Simulation summary

DFT-PBEsol gives hexagonal iron(II) telluride (space group P6₃/mmc) (remark: doubtful) a near-Fermi-level density of states (DOS, window half-width ≈ 0.2 eV) of 1.438 states/eV per atom and an average band velocity magnitude at EF of 2.305 10⁵ m/s.
PBE+U predicts that LiTi₂MnF₁₀ (lithium titanium manganese fluoride) (space group Fdd2) has an enthalpy of formation of -3.5 eV atom⁻¹.
MACE-MPA-0 (machine-learned potential) predicts that KMgScH₆ (potassium magnesium scandium hydride) (space group P6̄m2) has a volume of 10 Å³ per atom.
PW91 gives ordered AlP₀.₂₅As₀.₇₅ (space group Cm) a calculated minimum direct band gap of 1.833 eV.
AM05 gives tungsten a C44 of 158.0 GPa. Measurements on W (Im-3m) find a C44 of 157 GPa (single crystal, 298 K).
DFT-r2SCAN predicts that MgZn3O4 (space group Cm) has a hole conductivity effective mass (directional harmonic mean) of 0.810 m_e.
RPBE gives MnFe3Pt2Ni2 (space group Pmmm) a near-Fermi-level density of states (DOS, window half-width ≈ 0.2 eV) of 0.860 states/eV per atom, a near-EF spin polarization of -45.84 % and a largest on-site spin moment of 3.201 μB.
DFT-PBEsol gives PtNi₃GeSi₃ (space group Pm) (external pressure of 6 GPa) a volume of 13 Å³ per atom.